Computed values

Q: What does r²SCAN+SOC give for ordered Ti2Ge0.5Si0.5 (space group #124) (remark: doubtful: it includes the strain energy of another functional's geometry)?
A: The formation energy is -0.67 eV/atom.

Task: estimate the DFT (PBEsol) result for TaPt4 (space group I4/m).
Answer: formation energy -0.57 eV/atom

Task: estimate the DFT (PBEsol) result for PdAuCuSn4 (space group P2/m).
Answer: formation energy -0.24 eV/atom

Task: estimate the r²SCAN+rVV10 result for Fr2Ni3S4 (space group #69) (remark: doubtful: it includes the strain energy of another functional's geometry).
Answer: formation energy -0.92 eV/atom

Task: estimate the rev-vdW-DF2 result for B4PN3 (space group #44).
Answer: formation energy -0.74 eV/atom

Q: What does PET-OMat-S (machine-learned potential) give for Fe5Pt2PdNi2 (space group P4/mmm)?
A: The formation energy is -0.11 eV/atom.

Task: estimate the BLYP result for HfTi2C (space group Cmmm) (remark: doubtful: it includes the strain energy of another functional's geometry).
Answer: formation energy -0.51 eV/atom

Q: What does MS-B86bl give for Mg4RhPd2Au (space group #166) (remark: doubtful: it includes the strain energy of another functional's geometry)?
A: The formation energy is -0.63 eV/atom.

Q: What does r²SCAN+D3(BJ) give for a two-dimensional structure of ordered Hf0.4Zr0.6Se0.8Te1.2 (space group #8) (layer number N = 1)?
A: The formation energy is -1.14 eV/atom.

Q: What does DFT (PBEsol) give for θ-CuGa2 (space group P4/mmm)?
A: The formation energy is -0.10 eV/atom.

Task: estimate the PET-MAD-S 1.6+D3(BJ) (machine-learned potential) result for RbAuSeS2 (space group #15).
Answer: formation energy -0.58 eV/atom

Task: estimate the r2SCAN meta-GGA result for a two-dimensional structure of RhMn3Te8 (space group #166) (layer number N = 1) (remark: doubtful: it includes the strain energy of another functional's geometry).
Answer: formation energy -0.37 eV/atom

Q: What does WC give for Mg2NF (space group #227) (remark: doubtful: it includes the strain energy of another functional's geometry)?
A: The formation energy is -1.77 eV/atom.

Q: What does DFT-LDA give for Y2RhAl4Ge2 (space group #139) (remark: doubtful: it includes the strain energy of another functional's geometry)?
A: The formation energy is -0.81 eV/atom.

Task: estimate the DFT-LDA result for ThOPo (space group #129) (remark: doubtful: it includes the strain energy of another functional's geometry).
Answer: formation energy -2.66 eV/atom

Q: What does AM05 give for Ta2MoZnGa (space group #26) (remark: doubtful: it includes the strain energy of another functional's geometry)?
A: The formation energy is -0.10 eV/atom.